| crystal | space group | case | functional | defect formation energy [eV] |
|---|---|---|---|---|
| CrPd14Ag | P4/mmm | neutral Pd-site vacancy (site 1 of 5), 32-atom simulation cell, with respect to the elemental phases | PBEsol | 1.45 |